First-principles data

Task: estimate the CHGNet 0.3.0 (machine-learned potential) result for ordered Ba1.5Sr0.5NiAsO6 (space group P-4m2, no. 115) (remark: without LO-TO splitting).
Answer: highest-frequency Γ mode without LO–TO splitting 699 1/cm

Task: estimate the PET-OMat-S (machine-learned potential) result for the Nb-Ru-Ni-Al compound Nb4Ru2NiAl9 (space group P4mm, no. 99) (remark: without LO-TO splitting).
Answer: highest-frequency Γ mode without LO–TO splitting 370 1/cm

Q: What does HSE06+D3(BJ) give for C16H6F4N2O2 (space group P2_1/c, no. 14) (external pressure of 6 GPa) (remark: doubtful: the cell isn't fully relaxed; without LO-TO splitting)?
A: The highest-frequency Γ mode without LO–TO splitting is 3473 1/cm.

Task: estimate the MACE-MPA-0 (machine-learned potential) result for PdSiP2 (space group Ima2, no. 46) (remark: without LO-TO splitting).
Answer: highest-frequency Γ mode without LO–TO splitting 415 1/cm

Q: What does PET-OMat-S+D3(BJ) (machine-learned potential) give for ScIn3Se4Te2 (space group Cm, no. 8) (remark: without LO-TO splitting)?
A: The highest-frequency Γ mode without LO–TO splitting is 237 1/cm.

Task: estimate the PBEsol result for the Cs-Be-Bi compound CsBe4Bi3 (space group P4/mmm, no. 123) (remark: without LO-TO splitting).
Answer: highest-frequency Γ mode without LO–TO splitting 426 1/cm

Q: What does HSE12 give for the Nb-Ir-Co compound NbIrCo (space group P6_3/mmc, no. 194) (remark: without LO-TO splitting)?
A: The highest-frequency Γ mode without LO–TO splitting is 252 1/cm.

Q: What does PET-MAD-S 1.6 (machine-learned potential) give for the Ta-V-Au compound Ta3VAu2 (space group P1, no. 1) (remark: without LO-TO splitting)?
A: The highest-frequency Γ mode without LO–TO splitting is 251 1/cm.

Q: What does PBEsol give for YCuSe2 (yttrium copper selenide) (space group C2/m, no. 12) (remark: without LO-TO splitting)?
A: The highest-frequency Γ mode without LO–TO splitting is 210 1/cm.

Q: What does PBEsol give for RhRu6Pt (space group P-6m2) (remark: without LO-TO splitting)?
A: The highest-frequency Γ mode without LO–TO splitting is 246 1/cm.

Q: What does PET-OMat-S (machine-learned potential) give for YV4Cu3O12 (space group Im-3) (remark: without LO-TO splitting)?
A: The highest-frequency Γ mode without LO–TO splitting is 586 1/cm.

Q: What does r²SCAN+D3(BJ) give for sudovikovite (PtSe2) (+1.5% equibiaxial strain in (0001)) (remark: without LO-TO splitting)?
A: The highest-frequency Γ mode without LO–TO splitting is 224 1/cm.

Task: estimate the MACE-MPA-0+D3(BJ) (machine-learned potential) result for S2As2O9 (space group P2_1/c, no. 14) (external pressure of 1.5 GPa) (remark: without LO-TO splitting).
Answer: highest-frequency Γ mode without LO–TO splitting 1223 1/cm

Task: estimate the PET-OMAD-S (machine-learned potential) result for Al4B3As7 (space group R3m, no. 160) (remark: without LO-TO splitting).
Answer: highest-frequency Γ mode without LO–TO splitting 625 1/cm

Task: estimate the MACE-MPA-0 (machine-learned potential) result for Ti2Nb2C3 (titanium niobium carbide) (space group R-3m, no. 166) (remark: without LO-TO splitting).
Answer: highest-frequency Γ mode without LO–TO splitting 683 1/cm

Q: What does MACE-MPA-0 (machine-learned potential) give for MnIrBi3 (space group Cmmm) (remark: doubtful: it relaxed to a cell whose proportions differ from the given one's by over 8%; without LO-TO splitting)?
A: The highest-frequency Γ mode without LO–TO splitting is 228 1/cm.